First-principles data

According to DD-PBE0 on HSE06 geometries, Nb on Zr's site next to Sr on Zr's site in monoclinic ZrO2 (P21/c) (charge 0, spin 1/2, about C1 symmetry, nucleus: Zr with 7 O at 2.04 to 2.32 Å, 3.91 Å from the atom with the most spin) (remark: this charge is never the stable one; the sign means little, as η is near 1) has a quadrupole interaction constant eQV_zz/h for zirconium-91 of 24.3 MHz.
According to HSE06, a substitutional Co impurity at the Hf site in ordered Hf₀.₅Zr₀.₅O₂ (Pc) (polar orthorhombic phase, Hf and Zr in alternate (001) planes, charge -3, spin 1, about C1 symmetry, nucleus: Zr with 7 O at 1.97 to 2.29 Å, 3.15 Å from the atom with the most spin) (remark: not checked against measurements) has a quadrupole interaction constant eQV_zz/h for zirconium-91 of -40.4 MHz and an EFG asymmetry parameter η of 0.82.
According to HSE06, a defect pair of an O self-interstitial and a substitutional Zr impurity at the Hf site in monoclinic HfO₂ (charge -1, spin 1/2, about C1 symmetry, nucleus: Zr with 8 O at 2.06 to 2.38 Å, part of the defect, 2.35 Å from the atom with the most spin) (remark: this charge is never the stable one) has a quadrupole interaction constant eQV_zz/h for zirconium-91 of -35.4 MHz, an EFG asymmetry parameter η of 0.75, a net unpaired spin inside the atomic Voronoi polyhedron of -0.004 electrons, a l = 0 projected spin population in the atom's PAW sphere of -0.001 electrons and a d-projected spin magnetization within the atom's PAW sphere of -0.004 electrons.